Computed values

According to PET-OMAD-S (machine-learned potential), the (110) surface of Pb3Se2Te (P2/m) (7.6 Å film) has a surface energy per unit area of 0.4 J m⁻².